First-principles data

Calculations on the reaction MoF6 → MoF5* + F* at a full inhibitor layer of bis(dimethylamino)dimethylsilane (bound by SiMe2(NMe2)2 + H* → SiC4H12N* + C2H7N; 2.1 per nm²) on a-SiO$_2$ with an OH site density of 4.1 sites/nm² (1.45 nm² slab cell, gas phase at 10 Pa) with transition-state theory on optB88-vdW//r2SCAN+rVV10 (remark: not checked against measurements; one patch of a glass that a learned potential made; the slab has a lower form; with estimated vibrations) yield a log10 of the forward rate constant from the adsorbed state (s⁻¹) at 400 °C of -3.0. Calculations on the reaction O-H* + HfCp2Cl2 → O-Hf(C5H5)Cl2* + CpH (HfCp2Cl2 = dichlorobis(cyclopentadienyl)hafnium) at a full inhibitor layer of aniline (bound by aniline + OH* → C6H6N* + H2O; 4.2 per nm²) on a-HfO$_2$ with an OH site density of 6.7 sites/nm² (1.19 nm² slab cell, gas phase at 10 Pa) with transition-state theory on ωB97M-V//r2SCAN+rVV10 (remark: not checked against measurements; from a constrained structure, not a true saddle; one patch of a glass that a learned potential made; with estimated vibrations) yield a log10 of the forward rate constant from the adsorbed state (s⁻¹) at 250 °C of -42.2. Calculations on the reaction BuSH → SH* + C4H9* (BuSH = butanethiol) on Ru(0001), with a full layer of H in fcc hollows (1.01 nm² cell, gas at 10 Pa) with transition-state theory on rev-vdW-DF2//r2SCAN+rVV10 (remark: this method missed its lab check on sticking probabilities; with estimated vibrations) yield a log10 of the forward rate constant from the adsorbed state (s⁻¹) at 250 °C of -3.0. Calculations on the reaction MoO2Cl2 → MoO2Cl* + Cl* at a full inhibitor layer of HCOOH (bound by HCOOH → CHO2* + ½ H2; 7.2 per nm²) on bare (110) face of molybdenum (1.54 nm² slab cell, gas phase at 10 Pa) with transition-state theory on optB88-vdW//r2SCAN+rVV10 (remark: not checked against measurements; the adsorbed precursor is ionized, so this holds only at about one per cell; the top may be a constrained point on the way into the layer; with estimated vibrations) yield a log10 of the forward rate constant from the adsorbed state (s⁻¹) at 400 °C of -0.3. With transition-state theory on optB88-vdW//r2SCAN+rVV10, we obtain for the reaction MoCl5 → MoCl4* + Cl* at a full inhibitor layer of (dimethylamino)trimethylsilane (bound by SiMe3(NMe2) + H* → SiC3H9* + C2H7N; 3.0 per nm²) on hydroxylated m-ZrO$_2$($\bar{1}$11), bridging OH coverage 4.5 nm⁻² (1.33 nm² slab cell, gas phase at 10 Pa) (remark: not checked against measurements; from a constrained structure, not a true saddle; the top may be a constrained point on the way into the layer; with estimated vibrations) a log10 of the forward rate constant from the adsorbed state (s⁻¹) at 400 °C of 2.9. With transition-state theory on HSE06-D3(BJ)//r2SCAN+rVV10, we obtain for the reaction Hhfac → hfac* + H* (by O-H scission, opening one of the surface's Si-N bonds; Hhfac = hexafluoroacetylacetone (enol)) on amorphous Si$_3$N$_4$ with surface densities of 4.3 NH$_2$ and 4.3 NH per nm² (1.16 nm² slab cell, gas phase at 10 Pa) (remark: r2SCAN+rVV10 missed its lab check on sticking probabilities; its edge-sharing tetrahedra may be unusually reactive; one patch of a glass that a learned potential made; the slab has a lower form; with estimated vibrations) a log10 of the forward rate constant from the adsorbed state (s⁻¹) at 250 °C of 10.6. Calculations on the reaction PhCOOH → C7H5O2* + H* (by C-H scission; PhCOOH = benzoic acid) on bare (111) face of copper (0.88 nm² slab cell, gas phase at 10 Pa) with transition-state theory on optB88-vdW//r2SCAN+rVV10 (remark: r2SCAN+rVV10 missed its lab check on sticking probabilities; with estimated vibrations) yield a log10 of the forward rate constant from the adsorbed state (s⁻¹) at 250 °C of -2.8. With transition-state theory on rev-vdW-DF2//r2SCAN+rVV10, we obtain for the reaction MoCl5 → MoCl5* (between the inhibitors) at a full inhibitor layer of butylamine (bound by BuNH2 → C4H10N* + ½ H2; 6.1 per nm²), less one molecule per cell, on bare W(110) (1.48 nm² cell, gas at 10 Pa) (remark: not checked against measurements; from a constrained structure, not a true saddle; the adsorbed precursor is ionized, so this holds only at about one per cell; the top may be a constrained point on the way into the layer; with estimated vibrations) a log10 of the forward rate constant from the adsorbed state (s⁻¹) at 400 °C of 5.0.